{"formula": "indium gallium oxide (amorphous, 3 In per 1 Ga)", "case": "In atom (bonded to 6 O; 3.29 Å from the defect) at interstitial H (charge -1; as H on metal; nearest metals In at 1.8 Å, In at 2.0 Å, Ga at 2.9 Å, In at 3.1 Å and In at 3.3 Å)", "xc": "DFT (r2SCAN)", "remark": "such values missed their lab check, which had only other elements; a learned potential made the glass; usually not the lowest form at this charge; the sign means little, as η is near 1", "QCC C_Q for In-115 [MHz]": 243, "asymmetry parameter of the nuclear quadrupole interaction": 0.98}
{"formula": "indium zinc oxide (amorphous, 2 In per 1 Zn)", "case": "In atom (neighbours O at 2.07, 2.07, 2.08, 2.09 and 2.18 Å; nearest metal Zn at 3.22 Å; 2.63 Å from the defect) at interstitial H (charge +1; as a hydroxyl; nearest metals Zn at 2.4 Å, In at 2.6 Å, In at 2.7 Å, In at 2.7 Å and Zn at 3.0 Å)", "xc": "LAK on r2SCAN geometries", "remark": "such values missed their lab check, which had only other elements; a learned potential made the glass; includes a lasting rearrangement of the glass", "QCC C_Q for In-115 [MHz]": 170, "asymmetry parameter of the nuclear quadrupole interaction": 0.63}